1. wurtzite AlN (P63mc), Ti on Al's site next to Zr on Al's site: PBE0 complex binding energy ((Ti_{Al}–Zr_{Al}) (q = +2) formed from Ti_{Al} (q = +1) + Zr_{Al} (q = +1), positive if bound) -0.51 eV, complex binding energy ((Ti_{Al}–Zr_{Al}) (q = +1) formed from Ti_{Al} (q = 0) + Zr_{Al} (q = +1), positive if bound) 0.24 eV, complex binding energy ((Ti_{Al}–Zr_{Al}) (q = 0) formed from Ti_{Al} (q = 0) + Zr_{Al} (q = 0), positive if bound) 0.74 eV, complex binding energy ((Ti_{Al}–Zr_{Al}) (q = -1) formed from Ti_{Al} (q = -1) + Zr_{Al} (q = 0), positive if bound) 0.96 eV, complex binding energy ((Ti_{Al}–Zr_{Al}) (q = -2) formed from Ti_{Al} (q = -1) + Zr_{Al} (q = -1), positive if bound) 0.70 eV
2. Cu4Ga3AlSe8 (P1), (10-1) surface, ending in Cu2GaAlSe4 over Cu2Ga2Se4, from the bulk band edges: r2SCAN meta-GGA IP 5.15 eV